Crystal & Space group & Theory & Remark & Mixing energy relative to Ir and Ag in the Fm-3m structure [meV per atom] \\
\hline
AgIr & P4/mmm & r²SCAN & doubtful: it includes the strain energy of another functional's geometry & 555.1 \\
Ag3Ir & Pm-3m & r²SCAN & doubtful: it includes the strain energy of another functional's geometry & 419.5 \\